Computed values

Calculations on FeSi-type osmium monosilicide(221) with r2SCAN (remark: may be polar) yield a surface energy of 2.54 J/m².
With r2SCAN, we obtain for ThRuSi3(101) (No. 107) a surface energy of 1.70 J/m².
With r2SCAN, we obtain for the (110) surface of cubic LaAlO3 (Pm-3m) a surface energy of 1.65 J/m².
Calculations on SbPO2F6(013) (No. 2) with r2SCAN+rVV10 yield a surface energy of 0.14 J/m².
Calculations on Sc2Cu17(10-10) (No. 166) with r2SCAN yield a surface energy of 1.58 J/m².
Calculations on AgMg2InSe4(31-1) (No. 8) with r2SCAN yield a surface energy of 0.45 J/m².
Calculations on HgAl2S4(311) (No. 227) (alternate slab termination) with r2SCAN yield a surface energy of 0.59 J/m².
Calculations on the (010) surface of Gd2W2O9 (P21/c) with r2SCAN+U yield a surface energy of 0.93 J/m².
With r2SCAN, we obtain for the (11-1) surface of PbMg16Cd7Te8Se16 (Pm) a surface energy of 0.36 J/m².
With r2SCAN, we obtain for Ac7Rh5(20-3) (No. 12) a surface energy of 0.73 J/m².
Calculations on Chevrel-phase lanthanum molybdenum sulfide(10-11) with r2SCAN yield a surface energy of 0.73 J/m².
Calculations on TiNb2B4(001) (No. 71) with PBEsol yield a surface energy of 3.55 J/m².
With r2SCAN+rVV10, we obtain for Ba4GeAs4(100) (No. 218) (remark: may be polar) a surface energy of 0.55 J/m².
With r2SCAN, we obtain for Fe7PtSe16(01-12) (No. 148) a surface energy of 0.61 J/m².
Calculations on the (0001) surface of Al3Se4 (R-3m) with r2SCAN+rVV10 yield a surface energy of 0.14 J/m².
Calculations on Sc16Co24Ir7Ag(100) (No. 12) with r2SCAN yield a surface energy of 2.02 J/m².